Simulation summary

With DFT-r2SCAN, we obtain for Y at the bcc Mo Σ9 (114)[11̄0] symmetric tilt GB (replacing the least crowded molybdenum atom, one solute atom for every 0.84 nm²) (remark: this method missed its lab check) a segregation energy from a substitutional site in bulk Mo (negative if bound) of -2.62 eV.